Computed values

- Au2Sb (P63/mmc): PBEsol atomic volume 21 Å³/atom
- HfZrNi2Ge4 (P4mm), Zr-site W (W_Zr), 1 of 4 replaced: r2SCAN substitution energy 2.8 eV
- ZrTiMo2C4 (C2/m): PET-OMat-S (machine-learned potential) (remark: without LO-TO splitting) maximum zone-center phonon frequency (no LO-TO splitting) 708 cm^-1
- RbMgBi (P4/nmm): SevenNet-0 (machine-learned potential) (remark: without LO-TO splitting) maximum zone-center phonon frequency (no LO-TO splitting) 193 cm^-1
- Ni2PdSi4 (Cm): r2SCAN reflectance at 589 nm 49.14 %, real part of the complex refractive index at 589 nm 3.543, optical extinction coefficient at a wavelength of 589 nm 2.688, real part of the complex refractive index at 193 nm 1.602, optical extinction coefficient at a wavelength of 193 nm 2.369
- Ru4RhAl5 (P4/mmm): HSE06 (remark: doubtful: it includes the strain energy of another functional's geometry) formation enthalpy -1.0 eV/atom
- Sr2HgAsSb(110) surface (Cmc21), 8.8 Å slab: SCAN EA 2.2 eV
- NbAuAl(11-20) surface (P-6m2), 6.6 Å slab: LDA electronic density of states near the Fermi level (within about 0.2 eV) 0.917 states/eV per atom
- CaBi2O4 (C2/m), Bi-site Mg (Mg_Bi), 1 of 8 replaced: vdW-DF2 (remark: doubtful: it includes the strain energy of another functional's geometry) substitution energy -1.7 eV
- Mn2FeSn (F-43m): PBEsol (remark: doubtful; without LO-TO splitting) maximum zone-center phonon frequency (no LO-TO splitting) 266 cm^-1
- Mn3Co4Ga (I4/mmm): r2SCAN electronic density of states near the Fermi level (within about 0.4 eV) 0.780 states/eV per atom, spin polarization near the Fermi level 38.76 %, highest spin moment of any atom 3.189 Bohr magnetons
- La2PtPdP2 (P-6m2), neutral P vacancy (next to 3 Pt), 24-atom cell, from the pure elements: r2SCAN ΔEf 3.4 eV
- MgIrZn(110) surface (I4mm), 13.3 Å slab: r2SCAN calculated band gap 0.0 eV
- In3Ga2Al2P7 (R3m), neutral P vacancy (V_P) (site 5 of 7), cell size N_atoms = 42: r2SCAN+D3(BJ)-ATM (remark: doubtful) total spin magnetic moment of the cell 0.333 Bohr magnetons, highest spin moment of any atom 0.043 Bohr magnetons
- NiPtBi2O8 (P2/m), Bi-site Zr (Zr_Bi), 1 of 4 replaced: HSEsol total spin magnetic moment of the cell 2.948 Bohr magnetons, highest spin moment of any atom 1.443 Bohr magnetons
- Fe4Co (Fmmm), (001) surface, 9.9 Å film: BEEF-vdW (remark: doubtful: it includes the strain energy of another functional's geometry) surface energy γ 2.4 J/m2